Calculated properties

Compound  Case  Theory  Remark  ¹¹⁵In nuclear quadrupole coupling constant (C_Q) [MHz]  EFG tensor asymmetry
amorphous InGaZnO4 generated with a cooling rate of 270 K/ps  In atom (with a share of the trapped electrons; neighbours O at 2.20, 2.23 and 2.25 Å; nearest metal Zn at 2.69 Å; 4.03 Å from the defect) at interstitial H (charge -1; as a hydroxyl; nearest metals Zn at 2.5 Å, Ga at 2.8 Å, In at 2.9 Å, Zn at 3.0 Å and Ga at 3.1 Å)  r²SCAN  such values missed their lab check, which had only other elements; a learned potential made the glass; metals trap two of the electrons, and in HSE06 such forms are almost never as stable as charge +1; includes a lasting rearrangement of the glass  -388  0.28